monoclinic GeTe<sub>2</sub>O<sub>6</sub> (space group C2/c) by r2SCAN => elastic constant (C46) 9.7 GPa